{"compound": "TiNiSi-type MnNiGe", "method": "r2SCAN meta-GGA", "Mn-3d N(EF) per eV per Mn atom": 0.50, "Ni-3d N(EF) per eV per Ni atom": 0.43, "Ge-4s N(EF) per eV per Ge atom": 0.036, "Ge-4p N(EF) per eV per Ge atom": 0.29}